First-principles data

Calculations on Nb3S4 (P63/m) with GGA-PBE yield an atomic volume of 20 A^3/atom.

With r²SCAN, we obtain for UTaO$_{5}$F (P$\bar{1}$, No. 2) an atomic volume of 15 A^3/atom.

Calculations on beta2-ThNa2F6 with r²SCAN yield an atomic volume of 13 A^3/atom.

Calculations on Ba2Ir (Fm-3m) with GGA-PBE yield an atomic volume of 35 A^3/atom.

With optB86b-vdW, we obtain for Y$_{3}$PtTeBr$_{2}$ (R3m, No. 160) an atomic volume of 28 A^3/atom.

With r2SCAN+U, we obtain for NaMoSbO$_{6}$ (P6$_{3}$, No. 173) an atomic volume of 15 A^3/atom.

With HSE06+D3, we obtain for Hg4Se3S5O28 (P1) an atomic volume of 16 A^3/atom.

With r2SCAN+U+rVV10, we obtain for Fe$_{3}$Si$_{4}$O$_{10}$Cl$_{2}$ (P$\bar{1}$, No. 2) an atomic volume of 12 A^3/atom.